DFT results

Task: estimate the DFT-HSE06 result for V_O defect in the interface region of a-HfO2 on a-In3GaZn2O8 (interface 1, depth 1.7 Å into a-In3GaZn2O8, CN(Ga) = 1, CN(In) = 2, CN(Zn) = 1) (remark: one site in one model; the glass itself may hold the carrier; a nearby site is lower; a lower state of another sort isn't counted; a lower structure may be missing; this method missed its lab check).
Answer: transition level above valence band of amorphous In3GaZn2O8 (+2/0) 1.84 eV, transition level below conduction band of amorphous In3GaZn2O8 (+2/0) 0.43 eV, transition level above valence band of amorphous HfO2 (+2/0) 2.18 eV and transition level below conduction band of amorphous HfO2 (+2/0) 3.37 eV

Q: What does TASK give for an In vacancy with added H near the interface of amorphous Al2O3 on amorphous In3GaZn2O8 (2.3 Å into the amorphous In3GaZn2O8 from interface 1) (remark: one site in one model; the glass itself may hold the carrier; the passivant doesn't stay bonded at the defect; the same calculation in HSE06 missed its lab check)?
A: The transition level above valence band of amorphous In3GaZn2O8 (+1/0) is 0.44 eV.